DFT results

- BPO4(100) [I-4] with a ZnSiAs2(110) [I-42d] overlayer: r2SCAN+rVV10 with HSE06 band edges ΔE_v (ZnSiAs2 relative to BPO4) 6.40 eV, ΔE_c (ZnSiAs2 relative to BPO4) -1.54 eV
- CaPtO3(010) [Cmcm] with a Mg2NF(001) [I4_1/amd] overlayer: r2SCAN+rVV10 with HSE06 band edges ΔE_v (Mg2NF relative to CaPtO3) 0.49 eV, ΔE_c (Mg2NF relative to CaPtO3) 1.07 eV
- Fd-3m C(100) on Pnma CaZrO3(010): r2SCAN+rVV10 with HSE06 band edges ΔE_v (C relative to CaZrO3) 2.39 eV, ΔE_c (C relative to CaZrO3) 2.06 eV
- CuInTe2(001) [I-42d] with a ZnSnSb2(100) [I-42d] overlayer, coincidence cell 2: r2SCAN+rVV10 (remark: not checked against measurements) ΔE_v (ZnSnSb2 relative to CuInTe2) -0.11 eV, ΔE_c (ZnSnSb2 relative to CuInTe2) -0.34 eV
- BaAgP(10-12) [P6_3/mmc] with a GeTe(11-20) [R3m] overlayer: r2SCAN+rVV10 with HSE06 band edges (remark: this method missed its lab check) ΔE_v (GeTe relative to BaAgP) 0.12 eV, ΔE_c (GeTe relative to BaAgP) -0.02 eV
- AlAs(100) [F-43m] with a ZnSnAs2(100) [I-42d] overlayer, coincidence cell 2: r2SCAN+rVV10 (remark: not checked against measurements) ΔE_v (ZnSnAs2 relative to AlAs) 0.62 eV, ΔE_c (ZnSnAs2 relative to AlAs) -0.78 eV
- FeSe2(101) [Pnnm] with a CdGeAs2(100) [I-42d] overlayer: r2SCAN+rVV10 with HSE06 band edges ΔE_v (CdGeAs2 relative to FeSe2) 0.42 eV, ΔE_c (CdGeAs2 relative to FeSe2) -0.69 eV
- SiO2(10-10) [P3_221] with a NaCl(110) [Fm-3m] overlayer: r2SCAN+rVV10 with HSE06 band edges ΔE_v (NaCl relative to SiO2) 1.96 eV, ΔE_c (NaCl relative to SiO2) 0.78 eV
- AlGaAs2(001) [P-4m2] [zincblende (100)] with a MgSiAs2(001) [I-42d] overlayer, coincidence cell 3: r2SCAN+rVV10 (remark: not checked against measurements) ΔE_v (MgSiAs2 relative to AlGaAs2) -0.09 eV, ΔE_c (MgSiAs2 relative to AlGaAs2) -0.01 eV
- PtS2(0001) [P-3m1] with a Sb2TeSe2(0001) [R3m] overlayer: r2SCAN+rVV10 with HSE06 band edges (remark: this method missed its lab check) ΔE_v (Sb2TeSe2 relative to PtS2) 0.52 eV, ΔE_c (Sb2TeSe2 relative to PtS2) -0.35 eV
- Sr3BiN(110) [Pm-3m] with a LiNbO2(0001) [P6_3/mmc] overlayer: r2SCAN+rVV10 with HSE06 band edges (remark: this method missed its lab check) ΔE_v (LiNbO2 relative to Sr3BiN) -1.12 eV
- Bi2Te3(0001) [R-3m] with a MoS2(0001) [R3m] overlayer: r2SCAN+rVV10 with HSE06 band edges ΔE_v (MoS2 relative to Bi2Te3) -0.46 eV, ΔE_c (MoS2 relative to Bi2Te3) 0.87 eV